Q: What does finite-field PBEsol give for those unreacted O-H bonds that were held in place (2 per cell) around the step Mg-O-H* + HfCl4 → Mg-O-HfCl3* + HCl (earlier: MgCp2 binds at O-H and loses Cp as CpH, then H2O replaces the grafted group's Cp with OH, releasing CpH) on (101)-oriented alpha-cristobalite SiO$_2$ with 4.9 Q3 Si-OH surface sites per nm² (1.6 nm² per periodic cell) (remark: not checked against measurements; other bonds also changed, which the equation doesn't show; each bond is taken as a local mode)?
A: The ΣI_IR of their stretches (before the step, E ∥ surface normal) is 10 km/mol.

Q: What does finite-field PBEsol give for those unreacted O-H bonds that were held in place (4 per cell) around the step O-H* + AlEt3 → O-AlEt2* + C2H6 on hydroxylated monoclinic HfO2(-111), with 2.3 terminal OH and 2.3 bridging OH per nm² (1.3 nm² cell) (remark: not checked against measurements; each bond is taken as a local mode)?
A: The ΣI_IR of their stretches (before the step, E ∥ surface normal) is 104 km/mol.

Task: estimate the finite-field PBEsol result for those unreacted Si-H bonds that were held in place (7 per cell) around the step Si-H* + SiMe3(NMe2) → Si-SiMe3* + HNMe2 on (2×1)-reconstructed Si(100) surface with each dimer atom capped by a single H (1.2 nm² per periodic cell) (remark: not checked against measurements; each bond is taken as a local mode).
Answer: ΣI_IR of their stretches (before the step, E ∥ surface normal) 95 km/mol